Calculated properties

| formula | symmetry | functional | remark | highest-frequency Γ mode without LO–TO splitting [cm⁻¹] |
|---|---|---|---|---|
| BaNaSeF | P4/nmm, no. 129 | PET-MAD-S 1.6 (machine-learned potential) | without LO-TO splitting | 298 |